rev-vdW-DF2//r2SCAN+rVV10 gives the reaction GeH4(g) → GeH3* + H* (dissociative adsorption) at the two atoms of one dimer (bare Si and bare Si) on clean Si(001)-2×1 at an in-plane strain of +3.0% (cell cross-section 2.51 nm² parallel to the surface) (remark: not checked against measurements) a binding energy before reaction (negative if bound) of -0.43 eV and an energy of the product relative to the separated reactants of -2.19 eV.
RPBE//r2SCAN+rVV10 gives the reaction Si-H* + MoO2Cl2 → Si-MoO2Cl* + HCl (ligand exchange on a hydrogen-ended surface) on 4H-SiC(0001), with one H on each top Si atom (0.98 nm² cell) (remark: not checked against measurements; on the hexagonally stacked one of this polytype's two terraces) a binding energy before reaction (negative if bound) of 0.14 eV and an E$_{rxn}$ at the most stable site found (separated products vs. separated reactants) of 1.73 eV.
RPBE//r2SCAN+rVV10 predicts that the etch step (*O)3SiF + HF(g) → (*O)2SiF2 + *OH (HF breaking the Si-O back bond) on amorphous SiO2 with 1.4 free OH per nm² (at the Si that starts bonded to F at 1.58, O at 1.63, O at 1.63 and O at 1.65 Å, whose 1.65 Å bond breaks, 1.45 nm² cell) (remark: not checked against measurements; one patch of a glass that a learned potential made; one site of one small amorphous model; the surface is metastable, as it has a lower form) has a binding energy of the reactant to the surface (negative if bound) of -0.31 eV.
HSE06-D3(BJ)//r2SCAN+rVV10 predicts that the reaction O-H* + Sn(iPr)(NMe2)3 → O-Sn(iPr)(NMe2)2* + HNMe2 (first ligand exchange) on hydroxylated bixbyite In$_2$O$_3$(111) (3.4 bridging OH nm⁻²) (cell cross-section 1.78 nm² parallel to the surface) (remark: not checked against measurements) has a binding energy before reaction (negative if bound) of -1.77 eV, a reaction energy from separated reactants to separated products of -0.97 eV, an E$_{rxn}$ at the most stable site found (separated products vs. separated reactants) of -2.07 eV, a ΔE$_{rxn}$ from the separated reactants to the adsorbed products, prior to desorption of -1.69 eV and an energy cost of desorbing the gaseous product from the surface of 0.72 eV.
ωB97M-V//r2SCAN+rVV10 gives the reaction N-Hf(NMe2)3* + NH3 → N-Hf(NH2)(NMe2)2* + HNMe2 (co-reactant's ligand exchange; following N-H* + Hf(NMe2)4 → N-Hf(NMe2)3* + HNMe2; the grafted Hf is bonded to one NH and one NH2 of the surface) on β-Si$_3$N$_4$(0001) surface with 6.0 NH$_2$/nm² and 6.0 NH/nm² (cell cross-section 1.50 nm² parallel to the surface) (remark: not checked against measurements) a binding energy before reaction (negative if bound) of -0.68 eV, a reaction energy from separated reactants to separated products of 0.19 eV, an E$_{rxn}$ at the most stable site found (separated products vs. separated reactants) of -0.04 eV, a ΔE$_{rxn}$ from the separated reactants to the adsorbed products, prior to desorption of -0.16 eV and an energy cost of desorbing the gaseous product from the surface of 0.35 eV.
r2SCAN+rVV10 gives the etch step *HfCl2 + HCl(g) → *HfCl2-Cl + H (on 1 O) (HCl splitting its H-Cl bond) on chlorinated monoclinic HfO2(-111), with 2.3 terminal Cl and 6.9 bridging Cl per nm² (at a site where one Hf atom starts bonded to O at 1.98, O at 2.03, O at 2.06, O at 2.17, O at 2.31, Cl at 2.42, Cl at 2.73 Å, 1.31 nm² cell) (remark: not checked against measurements; includes the strain of a crowded layer) an initial-state adsorption energy E$_{ads}$ (negative values indicate binding) of -0.28 eV and an E(product) − E(separated reactants) of 1.75 eV.
HSE06-D3(BJ)//r2SCAN+rVV10 with a ωB97M-V cluster correction predicts that the etch step (*Ge)2(*SiH)Ge(OH) + H2O(g) → (*Ge)(*SiH)Ge(OH)2 + *GeH (H2O breaking the Ge-Ge back bond) on Si0.5Ge0.5(100)-(2×1), with one H on each dimer atom (1.22 nm² cell) (remark: not checked against measurements; one random arrangement of the alloy) has a binding energy of the reactant to the surface (negative if bound) of -0.47 eV and an E(product) − E(separated reactants) of 0.38 eV.
r2SCAN+rVV10 gives the reaction N-H* + ZrCp(NMe2)3 → N-Zr(C5H5)(NMe2)2* + HNMe2 (first ligand exchange) on AlN(10$\bar{1}$0) fully covered by NH$_2$ on the top Al sites and H on the top N sites, one per site (cell cross-section 0.93 nm² parallel to the surface) (remark: not checked against measurements) a binding energy before reaction (negative if bound) of -0.94 eV, a reaction energy from separated reactants to separated products of -0.44 eV, an E$_{rxn}$ at the most stable site found (separated products vs. separated reactants) of -0.57 eV and a ΔE$_{rxn}$ from the separated reactants to the adsorbed products, prior to desorption of -0.23 eV.
rev-vdW-DF2//r2SCAN+rVV10 gives the etch step PF3(g) → F (on 1 Zr) + PF2 (on 1 O and 2 Zr) (PF3 breaking its P-F bond) on bare monoclinic ZrO2(-111) (1.33 nm² cell) (remark: not checked against measurements; the path starts from an adduct) a binding energy of the reactant to the surface (negative if bound) of -1.25 eV.
HSE06-D3(BJ)//r2SCAN+rVV10 with a ωB97M-V cluster correction gives the reaction SnCl4(g) + H* → SnCl3* + HCl(g) (exchange with a surface group; the two bonds swap partners) at a surface Ge atom on H-covered Ge(111) (1.25 nm² cell) (remark: not checked against measurements) a binding energy before reaction (negative if bound) of -0.48 eV, a reaction energy from separated reactants to separated products of -0.62 eV, a ΔE$_{rxn}$ from the separated reactants to the adsorbed products, prior to desorption of -0.89 eV and an energy cost of desorbing the gaseous product from the surface of 0.26 eV.
HSE06-D3(BJ)//r2SCAN+rVV10 gives the ligand transfer F* + AlCl3 → Cl* + AlFCl2, which hands Cl to a top Al atom (originally bonded to 3 O and 3 F) on α-Al$_2$O$_3$(0001) slab with a fluorinated surface holding 15.3 F per nm² (simulation cell with a 1.37 nm² cross-section parallel to the surface) (remark: not checked against measurements) an initial-state adsorption energy E$_{ads}$ (negative values indicate binding) of -0.52 eV and a reaction energy ΔE = E(separated products) − E(separated reactants), lowest-energy surface structure found of 0.79 eV.
HSE06-D3(BJ)//r2SCAN+rVV10 gives the ligand transfer F* + TiCl4 → Cl* + TiFCl3, which hands Cl to a top Ga atom (originally bonded to 3 F and 2 O; already with 1 Cl in place of as many F) on fluorine-passivated β-Ga$_2$O$_3$(010) with 11.6 fluorine atoms per nm² (simulation cell with a 1.37 nm² cross-section parallel to the surface) (remark: not checked against measurements; the surface is metastable, as it has a lower form) an initial-state adsorption energy E$_{ads}$ (negative values indicate binding) of -1.30 eV and a ΔE$_{rxn}$ (separated reactants → adsorbed products, before desorption) of -1.32 eV.
ωB97M-V//r2SCAN+rVV10 gives the ligand transfer F* + Hhfac → hfac* + HF, which hands hfac to a top Al atom (originally bonded to 5 F) on (01$\bar{1}$2) surface of α-AlF$_3$ at its pentacoordinate site (simulation cell with a 1.92 nm² cross-section parallel to the surface) (remark: not checked against measurements) an initial-state adsorption energy E$_{ads}$ (negative values indicate binding) of -1.78 eV and a reaction energy from the separated reactants to the separated products of -1.20 eV.
HSE06-D3(BJ)//r2SCAN+rVV10 gives the reaction SiH4(g) → SiH3* + H* (dissociative adsorption) at the two atoms of one dimer (bare Si and bare Si) on clean Si$_{0.75}$Ge$_{0.25}$(001)-(2×1) (cell cross-section 2.41 nm² parallel to the surface) (remark: not checked against measurements; one random arrangement of the alloy) a binding energy before reaction (negative if bound) of -0.54 eV and an energy of the product relative to the separated reactants of -2.27 eV.
ωB97M-V//r2SCAN+rVV10 predicts that the etch step CH3Cl(g) → CH3 (on 1 O) + Cl (on 1 Ti) (CH3Cl breaking its C-Cl bond) on bare tetragonal SrTiO3(001), TiO2-ended (1.21 nm² cell) (remark: not checked against measurements) has an initial-state adsorption energy E$_{ads}$ (negative values indicate binding) of -0.67 eV and an E(product) − E(separated reactants) of -1.53 eV.